DFT results

| formula | symmetry | system | theory | result |
|---|---|---|---|---|
| NaHgPS4 | I-4 | (100) surface, 12.7 Å film | PBEsol | average nearest-neighbour interatomic distance 2.205 Å; slab thickness d between the centres of the outermost atoms 11.51 Å; shortest nearest-neighbor distance 1.979 Å |
| ordered W₁.₅Mo₀.₅Cr(101) | P4/mmm, No. 123 | d_slab = 11.6 Å | PBEsol+DMFT | largest local d moment surviving at long times in the paramagnet 0.985 μ_B; highest instantaneous on-site magnetic moment of the d electrons 2.241 μ_B; quasiparticle mass enhancement 1.322 |